{"formula": "Si-terminated fluorite CoSi2(111) with one adsorbed O atom per cell", "case": "cut with its top layer 0.77 Å above the next (Co) layer, 147 Å² surface cell", "xc": "r2SCAN", "d_Co-O (mean, added atom–substrate bonds) [Å]": 1.93, "d_Si-O (mean, added atom–substrate bonds) [Å]": 1.60}